First-principles data

r²SCAN+U predicts that Mo3O4 (space group I41/amd) has a formation energy of -1.62 eV/atom.